With r2SCAN+rVV10, we obtain for Ta3Se2 [I4/mmm, No. 139] (remark: without LO-TO splitting) a highest phonon wavenumber at q = 0 (without LO–TO splitting) of 229 cm-1.